DFT results

compound & space group & method & result \\
\hline
Cs₄CaMn₃Cl₁₂ & #229 & r2SCAN+U+rVV10 & minimum Mn–Cl interatomic distance 2.49 Å; minimum Ca–Cl interatomic distance 2.67 Å; minimum Cs–Cl interatomic distance 3.65 Å \\
cubic NaMn₇O₁₂ & - & r2SCAN+U & minimum Mn–O interatomic distance 1.92 Å; minimum Na–O interatomic distance 2.65 Å \\
MnBC₅O₅Cl₂ & #43 & r2SCAN+U+rVV10 & minimum C–O interatomic distance 1.14 Å; minimum B–Cl interatomic distance 1.78 Å; minimum Mn–C interatomic distance 1.84 Å \\
In₂HfI₂Cl₄ & #12 & r2SCAN+rVV10 & minimum Hf–Cl interatomic distance 2.44 Å; minimum Hf–I interatomic distance 2.85 Å; minimum In–Cl interatomic distance 3.17 Å \\
Nb₂Mn₃Pt & #166 & r2SCAN & first-neighbor distance r(Mn–Mn) 2.52 Å; minimum Mn–Pt interatomic distance 2.54 Å; minimum Nb–Mn interatomic distance 2.96 Å \\
Ti₃Pd₄Au & #51 & r2SCAN & minimum Ti–Pd interatomic distance 2.68 Å; minimum Pd–Au interatomic distance 2.78 Å \\
Rb₂CuBr₂Cl₂ & #64 & r2SCAN+U+rVV10 & minimum Cu–Cl interatomic distance 2.26 Å; minimum Cu–Br interatomic distance 2.53 Å; minimum Rb–Cl interatomic distance 3.34 Å \\
dipotassium tetraborate & #2 & r2SCAN & minimum B–O interatomic distance 1.36 Å; minimum K–O interatomic distance 2.64 Å \\
K₂BaBe₂F₈ & #166 & r2SCAN & minimum Be–F interatomic distance 1.55 Å; minimum Ba–F interatomic distance 2.66 Å; minimum K–F interatomic distance 2.72 Å \\
In3Ga5O12 & Ia-3d & r2SCAN & minimum Ga–O interatomic distance 1.83 Å; minimum In–O interatomic distance 2.28 Å \\
Mn₂Fe₃Ti(PO₄)₆ & #1 & r2SCAN+U & minimum P–O interatomic distance 1.50 Å; minimum Ti–O interatomic distance 1.86 Å; minimum Fe–O interatomic distance 1.89 Å; minimum Mn–O interatomic distance 2.04 Å \\
Ra₃In₂MoO₉ & #164 & r2SCAN & minimum Mo–O interatomic distance 1.94 Å; minimum In–O interatomic distance 2.10 Å; minimum Ra–O interatomic distance 2.90 Å \\